LAK on r²SCAN geometries predicts that a Zn atom (bonded to 4 O; 3.84 Å from the defect) at an O vacancy holding two H (charge +2; as one H on metal and a hydroxyl; the missing O was bonded to 2 In and 1 Ga; nearest metals Ga at 1.7 Å, In at 2.0 Å, In at 2.4 Å, Ga at 3.3 Å and Zn at 3.8 Å) in amorphous InGaZnO4 of low density (4.75 g/cm³) (remark: such values missed their lab check; a learned potential made the glass) has a nuclear quadrupole coupling constant C_Q of ⁶⁷Zn of -28.7 MHz.